Na2LiUBr6 (P21/c)
functional: r²SCAN+U
average volume per atom: 29.3 Å3/atom